Task: estimate the DFT (PBEsol) result for BaLaAu2As2 (P-3m1, No. 164) (in the BaLaNi2As2 lattice).
Answer: density of states within about 0.2 eV of the Fermi level 0.359 states/eV per atom, Drude plasma energy (mean over directions) 2.690 eV, Drude plasma energy (in the basal plane) 3.196 eV, resistivity times mean free path, ρλ (mean over directions) 30.10 10⁻¹⁶ Ω m² and resistivity times mean free path, ρλ (in the basal plane) 21.62 10⁻¹⁶ Ω m²

Q: What does LDA (VWN) give for HfRhPt (Imm2, No. 44) (in the TaRhPt lattice)?
A: The density of states within about 0.2 eV of the Fermi level is 0.833 states/eV per atom and the mean Fermi velocity is 3.371 10⁵ m/s.

Q: What does DFT (r2SCAN) give for AgZnBi (C2/m, No. 12)?
A: The density of states within about 0.2 eV of the Fermi level is 0.246 states/eV per atom.

Task: estimate the AM05+SOC result for Sc2LaSi6 (P6/mmm, No. 191) (remark: doubtful).
Answer: density of states within about 0.2 eV of the Fermi level 0.505 states/eV per atom